First-principles data

Calculations on initially bare Ge(100), with buckled dimers (p(2×2)), after adsorbing 9.4 Cl per nm² (1.28 nm² cell) with r2SCAN+rVV10 (remark: a rebuilt layer, which a real surface needn't reach; from a provisional projection) yield an average Cl–Ge ICOHP of added Cl bonded to 1 Ge of -6.42 eV and an ICOBI bond index of the Cl–Ge bonds, averaged over added Cl with Ge coordination number 1 of 0.89.